formula & space group & system & theory & remark & result \\
\hline
tetragonal Y$_3$Si$_6$N$_{11}$ & P4bm, tetragonal & -2.25% biaxial strain in the (110) plane, other dimensions held & GFN1-xTB (tight binding) & doubtful & reciprocal of the direction-averaged inverse hole effective mass 4.162 mₑ \\
cubic Li$_2$O & Pn-3m, cubic & - & PBEsol & doubtful: the cell is unstable against strain in DFT & elastic constant C$_{11}$ 46.93 GPa; elastic constant C$_{12}$ 56.12 GPa; elastic constant C$_{44}$ 32.35 GPa \\
Hf3VCN3 & Amm2 & no spin & optB88-vdW & - & density of states N(E) averaged over approximately E$_F$ ± 0.4 eV 0.407 states/eV per atom \\
trigonal CaZnO$_2$ & P3m1, trigonal & - & SevenNet-0 (machine-learned potential) & - & ΔH$_f$ -2.10 eV per atom \\
trigonal ZrSnS$_2$Se$_2$ & P3m1, trigonal & +2% uniaxial strain along [1-100] & LDA & - & strain-induced change in total energy 3.368 meV atom⁻¹; applied uniaxial stress (σ > 0 for tension) 2.359 GPa \\
monoclinic As$_2$Se$_3$ & C2/m, monoclinic & - & PBE+D3(BJ) & without LO-TO splitting & highest optical phonon frequency at Γ 241 cm⁻¹ \\
rhombohedral MgZnHf$_2$O$_6$ & R3, rhombohedral & -0.8% biaxial strain in the (0001) plane & r2SCAN & - & lattice parameter a 5.262 Å; unit-cell parameter c 14.15 Å; crystallographic density D$_x$ 7.970 g cm⁻³; avg. NN distance r$_{NN}$ 2.019 Å; shortest Zn–X distance (X in the first shell) 2.046 Å; maximum distance from Zn to its first-shell neighbors 2.277 Å \\
ScBi2GaO6 & R-3 & - & PBEsol & - & ΔH$_f$ -2.02 eV per atom \\
TaVO4 & Cmmm & - & SevenNet-l3i5 (machine-learned potential) & - & mean atomic volume 11.5 Å^3/atom \\
monoclinic Nb$_3$AsP$_2$ & Cm, monoclinic & Cm order with 50% unlike pairs & PBE & - & configurational energy relative to the ordered Cm structure containing 25% unlike pairs 3.413 meV atom⁻¹ \\
tetragonal Cs$_2$NiO$_2$ & I4/mmm, tetragonal & - & HSEsol & - & highest spin magnetic moment among all atomic sites 1.387 Bohr magnetons \\
orthorhombic ordered Mg$_{0.5}$Zn$_{0.5}$O & Pmc2$_1$, orthorhombic & - & rigid-ion Morse (force field) & - & mean atomic volume 11.8 Å^3/atom \\